Computed values

Task: estimate the HLE17 result for Ga2STe2 in Imm2 (ε_biax = +1.5% in the (100) plane, all other strains zero).
Answer: conduction-band effective mass 0.26 mₑ

Task: estimate the PBEsol result for AlAs3GaIn3P2 in Pm (uniaxially strained by -0.8% along [001]) (remark: doubtful: the gap is so narrow that the bands may be inverted).
Answer: conduction-band effective mass 0.04 mₑ

Q: What does r2SCAN+SOC give for F2Fr3H in P-3m1?
A: The conduction-band effective mass is 0.38 mₑ.

Task: estimate the r2SCAN+rVV10 result for Ge6Se3SnTe4 in R3m (remark: doubtful: the gap is so narrow that the bands may be inverted).
Answer: conduction-band effective mass 0.21 mₑ

Q: What does WC give for Bi3KMg4 in P4/mmm (remark: doubtful)?
A: The conduction-band effective mass is 0.04 mₑ.

Q: What does MGGAC give for Br4Cl2KLiTe in C2?
A: The conduction-band effective mass is 1.20 mₑ.

Task: estimate the HSE06 result for BaLaPSe in R3m (using the SrLaPSe cell parameters).
Answer: conduction-band effective mass 0.33 mₑ

Task: estimate the PBEsol result for tetragonal SZO in I4/mcm (at 12 gigapascals).
Answer: conduction-band effective mass 0.72 mₑ

Task: estimate the rMS-RPBEl result for Rb2Ag2HfS4 in C222.
Answer: conduction-band effective mass 0.40 mₑ

Q: What does r²SCAN give for Ba4Br10Ge in I4/m?
A: The conduction-band effective mass is 1.56 mₑ.

Q: What does r²SCAN give for KNaSr2Cl6 in R3?
A: The conduction-band effective mass is 0.45 mₑ.

Task: estimate the PBEsol+SOC result for Al4AsGa2P5 in P3m1.
Answer: conduction-band effective mass 0.33 mₑ